Simulation summary

* NiInZrTe<sub>3</sub> (P2<sub>1</sub>/m): r2SCAN+rVV10 Ni 3d PDOS at E<sub>F</sub> (states/eV/Ni atom) 0.89, In 5s PDOS at E<sub>F</sub> (states/eV/In atom) 0.13, In 5p PDOS at E<sub>F</sub> (states/eV/In atom) 0.051, Zr 4d PDOS at E<sub>F</sub> (states/eV/Zr atom) 0.50, Te 5s PDOS at E<sub>F</sub> (states/eV/Te atom) 0.008, Te 5p PDOS at E<sub>F</sub> (states/eV/Te atom) 0.30
* HfRh<sub>2</sub>Au (P4/mmm): r2SCAN (remark: metallic, and in good metals electrons carry most of the heat) B/G ratio 2.08, v<sub>l</sub> 4.85 km s⁻¹, shear wave velocity 2.62 km s⁻¹, average speed of sound 2.93 km s⁻¹, θ<sub>D</sub> 347 K, minimum lattice thermal conductivity 0.89 W/(m·K)